Computed values

According to HSE, NiMnSb$_2$O$_6$ [#15] (temperature: 300) has a τ$_{4ph}$⁻¹/τ$_{tot}$⁻¹ for heat-carrying phonons at T = 300 K (HSE06, Boltzmann equation) of 4.8 % and a phonon mean free path at 50% cumulative lattice thermal conductivity at 300 K (BTE, HSE06) of 28.9 nm.
According to HSE, Hg2ZnSe3 [Imm2] (temperature: 300) has a τ$_{4ph}$⁻¹/τ$_{tot}$⁻¹ for heat-carrying phonons at T = 300 K (HSE06, Boltzmann equation) of 31.0 % and a phonon mean free path at 50% cumulative lattice thermal conductivity at 300 K (BTE, HSE06) of 53.3 nm.
At the HSE level, KGdS4 [P4/nbm] (temperature: 300) shows a τ$_{4ph}$⁻¹/τ$_{tot}$⁻¹ for heat-carrying phonons at T = 300 K (HSE06, Boltzmann equation) of 8.7 % and a phonon mean free path at 50% cumulative lattice thermal conductivity at 300 K (BTE, HSE06) of 25.2 nm.
According to HSE06+D3, tin sesquioxide [#148] has a τ$_{4ph}$⁻¹/τ$_{tot}$⁻¹ for heat-carrying phonons at T = 300 K (HSE06, Boltzmann equation) of 3.7 %, a phonon mean free path at 50% cumulative lattice thermal conductivity at 300 K (BTE, HSE06) of 178.2 nm, an average isotopically pure lattice thermal conductivity at 300 K (BTE, HSE06) of 19.30 W m⁻¹ K⁻¹ and an increase in lattice thermal conductivity on isotopic purification at 300 K (HSE06) of 2.5 %.
At the HSE level, GeV$_3$O$_9$ [#90] (temperature: 300) shows a τ$_{4ph}$⁻¹/τ$_{tot}$⁻¹ for heat-carrying phonons at T = 300 K (HSE06, Boltzmann equation) of 15.6 %, a phonon mean free path at 50% cumulative lattice thermal conductivity at 300 K (BTE, HSE06) of 22.5 nm and an increase in lattice thermal conductivity on isotopic purification at 300 K (HSE06) of 0.61 %.
According to HSE, CuNbO$_3$F [#2] (temperature: 300) has a τ$_{4ph}$⁻¹/τ$_{tot}$⁻¹ for heat-carrying phonons at T = 300 K (HSE06, Boltzmann equation) of 14.1 % and a phonon mean free path at 50% cumulative lattice thermal conductivity at 300 K (BTE, HSE06) of 23.5 nm.
According to HSE, Y$_4$CuTe$_3$ [#166] (temperature: 300) has a τ$_{4ph}$⁻¹/τ$_{tot}$⁻¹ for heat-carrying phonons at T = 300 K (HSE06, Boltzmann equation) of 11.8 % and a phonon mean free path at 50% cumulative lattice thermal conductivity at 300 K (BTE, HSE06) of 12.2 nm.
According to HSE, YMnFeO5 [Pbam] (temperature: 300) has a τ$_{4ph}$⁻¹/τ$_{tot}$⁻¹ for heat-carrying phonons at T = 300 K (HSE06, Boltzmann equation) of 3.8 % and a phonon mean free path at 50% cumulative lattice thermal conductivity at 300 K (BTE, HSE06) of 56.7 nm.
At the HSE level, Ag$_3$Sn$_2$Ge$_3$P$_6$ [#217] shows a τ$_{4ph}$⁻¹/τ$_{tot}$⁻¹ for heat-carrying phonons at T = 300 K (HSE06, Boltzmann equation) of 17.5 %.
At the HSE level, Cu$_4$MnSe$_4$ [#121] (temperature: 300) shows a τ$_{4ph}$⁻¹/τ$_{tot}$⁻¹ for heat-carrying phonons at T = 300 K (HSE06, Boltzmann equation) of 14.8 % and a phonon mean free path at 50% cumulative lattice thermal conductivity at 300 K (BTE, HSE06) of 59.2 nm.
According to HSE, O'3-sodium nickel oxide (temperature: 300) has a τ$_{4ph}$⁻¹/τ$_{tot}$⁻¹ for heat-carrying phonons at T = 300 K (HSE06, Boltzmann equation) of 9.5 % and a phonon mean free path at 50% cumulative lattice thermal conductivity at 300 K (BTE, HSE06) of 18.1 nm.
According to HSE, PdVO3 [P-1] (temperature: 300) has a τ$_{4ph}$⁻¹/τ$_{tot}$⁻¹ for heat-carrying phonons at T = 300 K (HSE06, Boltzmann equation) of 6.5 % and a phonon mean free path at 50% cumulative lattice thermal conductivity at 300 K (BTE, HSE06) of 55.7 nm.